Computed values

NaCoRhF6 [P312] was studied in r2SCAN+U, where its average Bader volume of Na equals 8.2 Å³, its average Bader volume of Co equals 9.4 Å³, its average Bader volume of Rh equals 12.2 Å³ and its average Bader volume of F equals 14.5 Å³.
Sc2PtAg [P4/mmm] was studied in r2SCAN, where its average Bader volume of Sc equals 11.0 Å³, its average Bader volume of Pt equals 27.1 Å³ and its average Bader volume of Ag equals 26.0 Å³.
Within r2SCAN, Mg6Pd10Ag [P-31m] is found to have an average Bader volume of Mg of 5.4 Å³, an average Bader volume of Pd of 21.6 Å³ and an average Bader volume of Ag of 20.7 Å³.
Within r2SCAN+U+rVV10, Cu2InCl6 [C2/c] is found to have an average Bader volume of Cu of 13.8 Å³, an average Bader volume of In of 13.7 Å³ and an average Bader volume of Cl of 28.0 Å³.
Within r2SCAN+rVV10, C26H16F8P2 [P-1] is found to have an average Bader volume of C of 10.6 Å³, an average Bader volume of H of 6.4 Å³, an average Bader volume of P of 15.0 Å³ and an average Bader volume of F of 15.5 Å³.
Cs3SnPS7 [P-1] was studied in r2SCAN+rVV10, where its average Bader volume of Cs equals 37.8 Å³, its average Bader volume of Sn equals 17.6 Å³, its average Bader volume of P equals 10.1 Å³ and its average Bader volume of S equals 32.6 Å³.
Ca3ScTe4 [Cmmm] was studied in r2SCAN+rVV10, where its average Bader volume of Ca equals 14.5 Å³, its average Bader volume of Sc equals 13.3 Å³ and its average Bader volume of Te equals 45.5 Å³.
Within r2SCAN, Zr2Co2Zn [P4/mbm] is found to have an average Bader volume of Zr of 14.4 Å³, an average Bader volume of Co of 16.9 Å³ and an average Bader volume of Zn of 18.3 Å³.
Na6NiCl8 [Fm-3m] was studied in r2SCAN+U, where its average Bader volume of Na equals 9.2 Å³, its average Bader volume of Ni equals 10.6 Å³ and its average Bader volume of Cl equals 33.4 Å³.
Within r2SCAN, ZrNbO4F [P222_1] is found to have an average Bader volume of Zr of 10.1 Å³, an average Bader volume of Nb of 9.4 Å³, an average Bader volume of O of 14.7 Å³ and an average Bader volume of F of 14.9 Å³.
Dy5Tl3 [I4/mcm] was studied in r2SCAN, where its average Bader volume of Dy equals 22.0 Å³ and its average Bader volume of Tl equals 39.3 Å³.
Within r2SCAN+U, Tm2Cu2O5 [Pna21] is found to have an average Bader volume of Tm of 12.2 Å³, an average Bader volume of Cu of 11.0 Å³ and an average Bader volume of O of 13.2 Å³.